Computed values

Q: What does PBE+D3(BJ) give for Ti2CS2 in I4/mmm (at 2 GPa)?
A: The (V − V$_0$)/V$_0$ is -4.468 %.

Q: What does WC give for SeTe$_2$V$_3$ in P$\bar{6}$m2?
A: The total magnetic moment per atom is 0.88 μ_B/atom.

Task: estimate the SevenNet-l3i5 (machine-learned potential) result for H$_2$InScTe$_2$ in Pmm2 (remark: doubtful: it relaxed to a cell whose proportions differ from the given one's by over 8%).
Answer: Voigt–Reuss–Hill shear modulus 14.17 GPa and Young's modulus E in the Hill approximation 38.80 GPa

Q: What does HSE06@PBE give for GeN$_8$Si$_2$Sn$_3$ in Pm?
A: The theoretical E$_g$ is 2.29 eV.